Calculated properties

According to vdW-DF-cx, orthorhombic IrB (space group No. 63) has a volume of 10 Å³ per atom.